First-principles data

[r2SCAN] CuPF6 (R-3): net magnetic moment μ = 0.00 μB per atom
[r2SCAN] rhombohedral Lu₃Pt₅Al₆ (R3̄m): net magnetic moment μ = 0.00 μB per atom